Calculated properties

Formula  Symmetry  Case  Theory  Remark  Result  experiment
W3MoSe4Te4  Pmm2  -  r²SCAN  -  theoretical minimum vertical band gap 0.967 eV  -
ordered Mg₀.₇₅Zn₀.₂₅Te  P-43m  +2% biaxial strain in the (111) plane, other dimensions held  TPSS  -  theoretical band gap Eg 1.87 eV  -
InAlO₃  Cm  -2.25% uniaxial strain along [001], other dimensions held  GGA-PBE  -  strain energy 5.655 meV atom⁻¹; tension-positive uniaxial stress -6.702 GPa  -
TiC  Fm-3m  on the lattice of HfC  GGA-PBE  -  compression modulus 104 GPa  unstrained TiC (NaCl structure, Fm-3m): bulk modulus = 242 GPa (from elastic constants)
Ge₂Si₂C  R3m  -3% biaxial strain in the (0001) plane  GGA-PBEsol  -  a 3.489 Å; c-axis length 46.16 Å; mass density 4.371 g/cm^3; average distance from each atom to its closest neighbor 2.101 Å; shortest Si–neighbor distance in the first coordination shell 1.895 Å; distance from Si to its farthest first-shell neighbor 2.338 Å  -
PbSi₃C  C2/m  -  GGA-PBEsol  doubtful: it includes the strain energy of another functional's geometry  E_form 0.34 eV atom⁻¹  -
BiSbS₃  Cm  -  PBE+D3(BJ)  -  E_form -0.38 eV atom⁻¹  -
BiSbSe₃  Cc  -  GGA-PBEsol  -  mean first-shell distance ⟨R⟩ for the Se site 2.823 Å  -
tungsten difluoride dioxide (WO₂F₂)  Pmc2₁  +2% biaxial strain in the (100) plane  rev-vdW-DF2  doubtful  directionally averaged hole effective mass (harmonic mean) 1.905 m₀  -
SrMn₂O₅  C2  -  PBE+U  -  E_form -2.19 eV atom⁻¹  -
K2NiF4-type potassium tetrafluoromanganate(II)  -  +0.75% uniaxial strain along [110]  GGA-PBEsol  -  ⟨ε⊥⟩ -0.255 %  -
tetragonal potassium niobate  -  -2.25% uniaxial strain along [110], other dimensions held  r2SCAN+D3(BJ)-ATM  -  low-frequency dielectric constant 474.8  unstrained KNbO3 (Amm2): static permittivity = 700 (293 K, approximate value)